First-principles data

## KCaCO₃F (112̄0) [P6̄m2, No. 187], t_film = 12.7 Å
PBE+D3 results
EA: 1.72 eV